Within r²SCAN ΔSCF on HSE06 geometries, an O atom (bonded to 1 Zn at 1.94 Å and 2 Hf at 2.03 to 2.15 Å; 0.1 Å into the amorphous HfO2 from the interface) in a stack of amorphous HfO2 on an amorphous In3GaZn2O8 substrate (remark: atoms' shifts narrowly missed their lab check; one small model of the interface; includes this model's interface dipole) is found to have an O 1s binding energy shift relative to the average inside the amorphous In3GaZn2O8 of -0.15 eV.

Within PBEsol, the Zn-on-Si substitutional defect at a C11b MoSi2 (112)/[1-10] symmetric tilt boundary (areal solute density 1.22 atoms/nm²) (remark: not checked against measurements) is found to have an E_seg at the most stable site vs. the same site type in bulk MoSi2 (negative if bound) of -0.25 eV.

The etch step *AlF + *N + HF(g) + H2O(g) → *AlF-F + *N-H + H2O(g) (HF splitting its H-F bond over AlF and N, with H2O as the proton's relay) on AlN(10-10) with all outermost Al and N atoms singly capped by F and H respectively (0.93 nm² supercell) was studied in rev-vdW-DF2//r²SCAN+rVV10 (remark: not checked against measurements), where its activation energy from the adsorbed state equals 2.30 eV, its ΔE_TS vs. isolated reactants equals 1.19 eV and its energy barrier for the back reaction from the adsorbed product complex equals 0.26 eV.

Within LDA, monoclinic P21/c ZrO2 co-doped with Y (3.12%) and V (3.12%) on the cation sublattice (zero stress, one Zr30YVO64 special quasirandom structure (SQS)) (remark: not checked against measurements) is found to have a pseudocubic short-axis length of 5.080 Å, a median of the three pseudocubic lattice parameters of 5.179 Å and a longest pseudocubic axis of 5.234 Å.